First-principles data

Formula & Space group & Method & Result \\
\hline
Co3FO5 & P2/m, no. 10 & r2SCAN+U & net magnetization 0.30 T; Fermi-level spin polarization -100 % \\
F2Na9O20Si4U3 & P2/m, no. 10 & r2SCAN+U & VB1–VB2 splitting in the spin channel of the VBM 1.82 eV; energy separation between the spin-up and spin-down valence-band maxima 1.48 eV \\
CaPd6Ga4 & P-6m2 & r2SCAN & ratio of absorption cross-section to particle volume for a small sphere suspended in water at wavelengths of 400 to 700 nm 19 μm²/μm³; ratio of absorption cross-section to particle volume for a small sphere suspended in water at wavelengths of 700 to 1350 nm 5.0 μm²/μm³ \\
MnO6TaW & P42nm, no. 102 & r2SCAN+U & shear elastic modulus 87.7 GPa; Young's modulus 229 GPa; Poisson ratio 0.31; D_calc 8.16 g/cm3; B 195 GPa; Ranganathan–Ostoja-Starzewski anisotropy index 0.98 \\
CrO6TaTi & P42nm, no. 102 & r2SCAN+U & electron mass m* in the basal (ab) plane 2.1 mₑ; c-axis electron effective mass 1.3 mₑ \\
KNaCmF6 & P-3, no. 147 & HSE06 & calculated bandgap 2.08 eV \\
BaCu3F12Na4 & Im-3, no. 204 & r2SCAN & mean atomic volume 12.9 Å^3/atom \\
PaV3O6 & R3 & r2SCAN+U & Pa 6d PDOS per atom integrated over occupied states 1.6; VBM-referenced center of mass of the occupied Pa 6d partial DOS -5.86 eV; Pa 5f PDOS per atom integrated over occupied states 1.6; VBM-referenced center of mass of the occupied Pa 5f partial DOS -3.65 eV; V 3d PDOS per atom integrated over occupied states 3.3; VBM-referenced center of mass of the occupied V 3d partial DOS -1.84 eV \\